YIn2AlN4 (P4/mmm, tetragonal) by r2SCAN meta-GGA → harmonic average of the effective mass of holes over crystal directions 0.458 m₀
Fe4Sb4Se3S (P1), at 10 GPa by r2SCAN meta-GGA (remark: doubtful) → harmonic average of the effective mass of holes over crystal directions 0.871 m₀
Sc6AsN5 (P31m, trigonal) by LAK → harmonic average of the effective mass of holes over crystal directions 0.872 m₀
RaAg2SiS4 (I222, orthorhombic), +2.4% [010]/[001] shear strain by r2SCAN meta-GGA → harmonic average of the effective mass of holes over crystal directions 0.477 m₀, strain-induced change in total energy 0.506 meV atom⁻¹, σ_shear 0.294 GPa